Simulation summary

Compound & Symmetry & Case & Functional & Remark & Result \\
\hline
NaCoOTe (11-20) & No. 160 & film thickness 6.5 Å & SevenNet-l3i5 (machine-learned potential) & doubtful: the cells may differ in a second way, such as a distortion that only some of them made, so their differences needn't come from the stated change & surface energy -0.07 J/m² \\
HfZr2NbN4 (11-20) & No. 187 & film thickness 4.6 Å & MACE-MPA-0 (machine-learned potential) & - & surface energy 2.25 J/m² \\
GaAl2PAs2 & P3m1 & neutral Ga vacancy, 24-atom cell, from the pure elements & PW91 & doubtful: it includes the strain energy of another functional's geometry & defect formation energy 2.92 eV \\
Mg5ZnO6 (010) & No. 65 & film thickness 12.7 Å & HSE06 & - & calculated smallest direct gap 4.930 eV \\